First-principles data

- cesium silver sulfide (CsAgS3) in C2/c, #15, -1% (001) biaxial strain: HSE06 mean electron mass 0.53 electron masses
- BaRa2In3Si3H3 in R3, #146: LAK mean electron mass 0.34 electron masses
- C2H6Zn in P21/c, #14, at 1 gigapascals: LDA mean electron mass 0.87 electron masses
- C6H10O6 in C2, #5, at 2 gigapascals: rVV10 (remark: doubtful) mean electron mass 6.78 electron masses
- XeF4 in I4/m, #87: mBJ (remark: doubtful) mean electron mass 3.90 electron masses
- MgAu2SiS2Se2 in C2, #5: LDA mean electron mass 0.52 electron masses
- sodium iron aluminum hydride (NaFeAlH6) in P312, #149: r2SCAN mean electron mass 1.09 electron masses
- C6Cl3F3 in C2/c, #15: r2SCAN+D3(BJ) mean electron mass 0.67 electron masses
- C2Cl3N in P21/c, #14, at 1.5 gigapascals: r2SCAN+D3(BJ)-ATM mean electron mass 1.46 electron masses
- PbHfSiO5 in C2/c, #15: HSE06 (remark: doubtful) mean electron mass 1.33 electron masses
- rubidium palladium hydride (Rb2PdH6) in Fm-3m, #225, -1% (001) biaxial strain: MGGAC (remark: doubtful) mean electron mass 0.72 electron masses
- monoclinic Cu2SiS3 in Cc: r2SCAN+D3(BJ)-ATM mean electron mass 0.28 electron masses